{"compound": "PbZn4S3Te2", "space_group": "No. 139", "system": "lattice fixed to that of PbCd4S3Te2", "method": "DFT-HSE06", "density of states within about 0.2 eV of the Fermi level [states/eV per atom]": 0.103}
{"compound": "LuMoN2", "space_group": "R-3m", "system": "on the lattice of ScMoN2", "method": "SCAN+rVV10", "density of states within about 0.2 eV of the Fermi level [states/eV per atom]": 0.323, "mean Fermi velocity [10⁵ m/s]": 5.435}
{"compound": "Ti4RuAu", "space_group": "P4/mmm", "system": "+3.6% uniaxial strain along [001]", "method": "DFT-r2SCAN", "density of states within about 0.2 eV of the Fermi level [states/eV per atom]": 0.529, "uniaxial stress, positive in tension [GPa]": 4.595}
{"compound": "YTiMoIr2", "space_group": "No. 119", "method": "LAK", "density of states within about 0.2 eV of the Fermi level [states/eV per atom]": 0.639}